First-principles data

SbSi3Te6 in R-3, no. 148; HSE06+D3; calculated minimum direct energy gap: 1.42 eV; ρ: 5.34 g/cm³; energy relative to competing phases: 16 meV/atom
HgGe2Si20P6H6 in R-3, no. 148; r²SCAN; net magnetization: 0.0 μB per atom